Compound & Symmetry & Functional & Calculated band gap [eV] \\
\hline
CaRuZn2 & P4/mmm & optB88-vdW & 0.0 \\